{"compound": "carbon dioxide", "space_group": "Pbcn", "method": "DFT (LDA)", "remark": "doubtful: it includes the strain energy of another functional's geometry", "ΔE relative to P42/mnm [meV/atom]": 6.05}
{"compound": "carbon diselenide", "space_group": "P-3m1", "method": "DFT (LDA)", "remark": "doubtful: it includes the strain energy of another functional's geometry", "ΔE relative to P42/mnm [meV/atom]": 427.6}